First-principles data

HfZrGe2O8 (I-4) (-1.5% biaxial strain in the (001) plane) was studied in HSE06@PBE, where its calculated band gap equals 6.1 eV.
Within Tersoff (force field), Ge3Si (P-6m2) (+1.5% uniaxial strain along [0001]) (remark: without LO-TO splitting) is found to have a highest zone-center phonon frequency of 425 cm-1.
LuYAl2O6 (P4/mmm) was studied in DFT-PBEsol, where its lowest optical phonon at the zone centre (negative if imaginary) equals -116.3 cm⁻¹ and its mean electronic relative permittivity equals 4.611.
Within MACE-MPA-0 (machine-learned potential), HfVO4 (Pc) (at 7.5 GPa) is found to have a volume of 11 Å³/atom.